monoclinic zirconia (space group #14), Be substitutional on Zr, charge -1, spin 1/2, about C1 symmetry, nucleus: Zr with 7 O at 2.03 to 2.38 Å, 2.12 Å from the atom with the most spin by r2SCAN on HSE06 geometries (remark: this charge is never the stable one) → ⁹¹Zr quadrupole coupling constant CQ -34.4 MHz, Voronoi spin population of the atom -0.015 electrons